| Formula | Case | Functional | Remark | Electric quadrupole coupling constant C_Q of the O-17 nucleus [MHz] |
|---|---|---|---|---|
| amorphous In-Ga oxide (In:Ga = 3:1) | O atom (bonded to 1 In and 2 Ga at 1.84 to 2.22 Å), defect-free, quenched sample 4 | r²SCAN with semicore states | such values missed their lab check; a learned potential made the glass | 5.43 |